Simulation summary

With r²SCAN-D4//ωB97X-D3(BJ), we obtain for gaseous Rh(thd)⁻ (doublet, anion of: (2,2,6,6-tetramethyl-3,5-heptanedionato)rhodium) (remark: a ground state's spin is unsure) an E_elec(S = 3/2) − E_elec(S = 1/2) of 0.09 eV.